Calculations on PtPdSi [F-43m, no. 216] (+3% biaxial strain in (001), no Poisson relaxation) with PBE yield a density of states N(E) averaged over approximately E_F ± 0.2 eV of 0.457 states/eV per atom, a ⟨v_F⟩ of 6.746 10⁵ m/s and a mean in-plane stress (negative in compression) of 9.616 GPa.
With rSCAN, we obtain for Ba2BiNbO6 [P4/mmm, no. 123] a density of states N(E) averaged over approximately E_F ± 0.2 eV of 0.107 states/eV per atom.
With LDA (VWN), we obtain for HfTi2MoN4 [P3m1] (at 6 GPa) a density of states N(E) averaged over approximately E_F ± 0.2 eV of 0.570 states/eV per atom.
Calculations on a two-dimensional crystal of HfTaSn2S8 with LDA yield a density of states N(E) averaged over approximately E_F ± 0.2 eV of 0.140 states/eV per atom.
With RPBE, we obtain for tantalum mononitride [P-62m, no. 189] a density of states N(E) averaged over approximately E_F ± 0.2 eV of 0.093 states/eV per atom.
With LDA, we obtain for TaHf4C2N3 [R-3m, no. 166] (+2.4% biaxial strain in (0001), no Poisson relaxation) a density of states N(E) averaged over approximately E_F ± 0.2 eV of 0.286 states/eV per atom, an elastic strain energy of 27.13 meV/atom and a mean in-plane stress (negative in compression) of 15.31 GPa.
With LAK, we obtain for Mn2PAs [Pmc21, no. 26] a density of states N(E) averaged over approximately E_F ± 0.2 eV of 0.568 states/eV per atom, a spin polarization near the Fermi level of -18.21 % and a maximum local spin moment of 2.641 Bohr magnetons.
With PBE+rVV10L, we obtain for Ta2NbW2C5 [R-3m, no. 166] (under 10 GPa) a density of states N(E) averaged over approximately E_F ± 0.2 eV of 0.321 states/eV per atom.